Simulation summary

[r2SCAN] Au5MgY4 (P4/mmm): D(EF) = 0.51 per eV per atom
[r²SCAN+rVV10] Y4Sb3Te (Pm-3m): C_abs/V of a small sphere in water (400–700 nm) = 11 μm²/μm³, C_abs/V of a small sphere in water (700–1350 nm) = 7.0 μm²/μm³
[r2SCAN] IrCo3 (Pmmn): CIE L* = 85, CIELAB red-green coordinate a* = -1, b* (CIELAB color) = -1, CIELAB chroma C* = 1
[r²SCAN+rVV10] GdRb3O3 (C2/m): calculated smallest direct gap = 2.35 eV
[r2SCAN] GaMn3 (I4/mmm): average atomic basin volume of manganese from Bader analysis = 13.6 Å^3, average atomic basin volume of gallium from Bader analysis = 16.9 Å^3
[r2SCAN] GaTiZr (P63/mmc): Re(ε) at 633 nm = 3.0, optical dielectric constant (imaginary part, 633 nm) = 21
[r²SCAN+rVV10] K2CaCdP2 (Ibam): effective mass of electrons along the crystallographic c axis = 0.22 m0, electron effective mass along a = 0.30 m0, electron effective mass along [010] = 0.30 m0
[r²SCAN+rVV10] NaBr11 (P-1): average QTAIM charge of Na = 0.87 e, average QTAIM charge of Br = -0.08 e